Formula & Symmetry & Theory & Bulk modulus [GPa] & expt. \\
\hline
KSr2TaO5 & Immm & DFT (r2SCAN) & 106 & - \\
Mn2Ti3W(PO4)6 & R3 & r²SCAN+U & 129 & - \\
Y4Ru3Ag & P4/mmm & DFT (r2SCAN) & 99 & - \\
LiCdBO3 & P-6 & DFT (r2SCAN) & 97 & - \\
C9H9N3O4 & P-1 & r²SCAN+rVV10 & 16 & - \\
Ca2PdPt3Ga4 & P-4m2 & DFT (r2SCAN) & 107 & - \\
La2InSn2 & P4/mbm & DFT (r2SCAN) & 53 & - \\
IrPtZn4Ge2 & P-6m2 & DFT (r2SCAN) & 142 & - \\
Zn2TeSe & P-4m2 & r²SCAN+rVV10 & 59 & - \\
magnesium orthotellurate & R-3 & DFT (r2SCAN) & 137 & - \\
BaCrNiAs2 & I-4m2 & DFT (r2SCAN) & 65 & - \\
K3BP2 & C2/c & r²SCAN+rVV10 & 22 & - \\
Y2Rh2Al & C2/c & DFT (r2SCAN) & 108 & - \\
ScHfAs2 & I41/amd & DFT (r2SCAN) & 113 & - \\
YRuB2 & Pnma & DFT (r2SCAN) & 191 & - \\
InAlF6 & R-3 & DFT (r2SCAN) & 30 & - \\
Y2O(CN2)2 & C2/c & DFT (r2SCAN) & 120 & - \\
bertrandite (Be4Si2O7(OH)2) & - & DFT (r2SCAN) & 75 & bulk modulus 70 GPa (bertrandite, single crystal, isothermal, static compression) \\
kanonaite (MnAlSiO5) & - & r²SCAN+U & 135 & - \\
ScSbTe & I4/mmm & r²SCAN+rVV10 & 70 & - \\
C4H10CdCl4F6N2 & C2/c & r²SCAN+rVV10 & 16 & - \\
Ni2AgZn3 & P4/mmm & DFT (r2SCAN) & 138 & - \\
Fe2VGe & Fm-3m & DFT (r2SCAN) & 182 & - \\
RhInSb & F-43m & DFT (r2SCAN) & 113 & - \\